Simulation summary

[PBE] SnSe, freestanding sheet, +2.4% biaxial strain in its plane: energy difference ΔE with respect to the unstrained lattice = 6.979 meV per atom, avg. in-plane σ2D (tension > 0) = 0.994 N/m
[PET-OMat-S (machine-learned potential)] hexagonal MnFeGe (P6₃/mmc), +2.25% shear strain between [1-100] and [0001]: energy difference ΔE with respect to the unstrained lattice = 0.383 meV per atom, shear component of the stress tensor = 0.440 GPa
[PBEsol] PtSSe, freestanding sheet, +3% biaxial strain in its plane: energy difference ΔE with respect to the unstrained lattice = 21.60 meV per atom, avg. in-plane σ2D (tension > 0) = 2.897 N/m
[rigid-ion Morse (force field)] K2NiF4-type Sr₂ZrO₄, -3% biaxial strain in the (001) plane: energy difference ΔE with respect to the unstrained lattice = 31.97 meV per atom, average in-plane stress (tensile positive) = -11.68 GPa
[SevenNet-l3i5 (machine-learned potential)] tetragonal CsErSe₄ (P4/nbm), -0.8% uniaxial strain along [001] (remark: not the ground state): energy difference ΔE with respect to the unstrained lattice = 0.228 meV per atom, longitudinal stress in uniaxial tension (+) or compression (−) = -0.304 GPa
[SevenNet-l3i5 (machine-learned potential)] orthorhombic Ti₃Al₅ (Pmmm), -1% uniaxial strain along [100]: energy difference ΔE with respect to the unstrained lattice = 0.413 meV per atom, longitudinal stress in uniaxial tension (+) or compression (−) = -0.801 GPa
[MEAM (force field)] AlN, -1.5% biaxial strain in the (11-20) plane: energy difference ΔE with respect to the unstrained lattice = 3.066 meV per atom, average in-plane stress (tensile positive) = -2.535 GPa
[r²SCAN+rVV10] InGaSeTe (P-3m1), +1% biaxial strain in the (0001) plane: energy difference ΔE with respect to the unstrained lattice = 1.432 meV per atom, average in-plane stress (tensile positive) = 0.805 GPa
[MEAM (force field)] orthorhombic Pt₅Ni₃ (Cmm2), +2% biaxial strain in the (100) plane: energy difference ΔE with respect to the unstrained lattice = 11.02 meV per atom, average in-plane stress (tensile positive) = 6.381 GPa
[PET-OMat-S+D3(BJ) (machine-learned potential)] rhombohedral ordered Sc₀.₇₅Ga₀.₂₅N (R3̄m), +1.5% uniaxial strain along [11-20]: energy difference ΔE with respect to the unstrained lattice = 2.332 meV per atom, longitudinal stress in uniaxial tension (+) or compression (−) = 4.546 GPa
[PET-OMAD-S (machine-learned potential)] diamond cubic Sn, -0.8% uniaxial strain along [001]: energy difference ΔE with respect to the unstrained lattice = 0.250 meV per atom, longitudinal stress in uniaxial tension (+) or compression (−) = -0.280 GPa
[PET-OMAD-S (machine-learned potential)] In5AlP5As (P3m1), +2.4% uniaxial strain along [1-100]: energy difference ΔE with respect to the unstrained lattice = 3.779 meV per atom, longitudinal stress in uniaxial tension (+) or compression (−) = 2.020 GPa
[r²SCAN+rVV10] AlSb, -1.6% uniaxial strain along [110]: energy difference ΔE with respect to the unstrained lattice = 2.061 meV per atom, longitudinal stress in uniaxial tension (+) or compression (−) = -1.401 GPa
[PET-OMat-S (machine-learned potential)] WMoReS6, sheet, +2.4% uniaxial strain in its plane, at right angles to a shortest lattice vector, other dimensions held: energy difference ΔE with respect to the unstrained lattice = 6.490 meV per atom, uniaxial stress (tension positive) = 2.828 N/m
[PET-OMAD-S+D3(BJ) (machine-learned potential)] Sn₂NBr, freestanding sheet, +1.6% uniaxial strain in its plane, at right angles to a shortest lattice vector, other dimensions held: energy difference ΔE with respect to the unstrained lattice = 1.018 meV per atom, uniaxial stress (tension positive) = 0.952 N/m
[PET-OMAD-S (machine-learned potential)] hexagonal Rb₂CdHfSe₄ (P6̄m2), +1.5% biaxial strain in the (0001) plane: energy difference ΔE with respect to the unstrained lattice = 2.844 meV per atom, average in-plane stress (tensile positive) = 0.950 GPa
[MACE-MPA-0 (machine-learned potential)] tetragonal LuSi₂NbO₈ (I4̄m2), +1.2% biaxial strain in the (100) plane: energy difference ΔE with respect to the unstrained lattice = 4.634 meV per atom, average in-plane stress (tensile positive) = 5.400 GPa
[MACE-MPA-0+D3(BJ) (machine-learned potential)] I-AuBr (I4₁/amd), +3% biaxial strain in the (001) plane: energy difference ΔE with respect to the unstrained lattice = 3.422 meV per atom, average in-plane stress (tensile positive) = 0.633 GPa
[PBEsol] Co2AuCu3Sn6 (P312), +3.6% uniaxial strain along [11-20], other dimensions held (remark: doubtful): energy difference ΔE with respect to the unstrained lattice = 10.31 meV per atom
[SevenNet-l3i5 (machine-learned potential)] trigonal Hf₈Al₄CN₃ (P3̄m1), +4.5% biaxial strain in the (0001) plane: energy difference ΔE with respect to the unstrained lattice = 47.36 meV per atom, average in-plane stress (tensile positive) = 10.03 GPa
[PET-OMat-S (machine-learned potential)] rhombohedral NiZnSe₂ (R3̄m), -2.4% biaxial strain in the (0001) plane: energy difference ΔE with respect to the unstrained lattice = 7.556 meV per atom, average in-plane stress (tensile positive) = -3.012 GPa
[r2SCAN] tetragonal CuBiOTe (P4/nmm), -1% biaxial strain in the (100) plane: energy difference ΔE with respect to the unstrained lattice = 1.808 meV per atom, average in-plane stress (tensile positive) = -1.381 GPa
[CHGNet 0.3.0+D3(BJ) (machine-learned potential)] trigonal PbZnI₄ (P3m1), +1.2% biaxial strain in the (0001) plane: energy difference ΔE with respect to the unstrained lattice = 0.912 meV per atom, average in-plane stress (tensile positive) = 0.357 GPa
[PBE+D3] trigonal InBNP (P3m1), -1.6% biaxial strain in the (0001) plane: energy difference ΔE with respect to the unstrained lattice = 6.737 meV per atom, average in-plane stress (tensile positive) = -4.997 GPa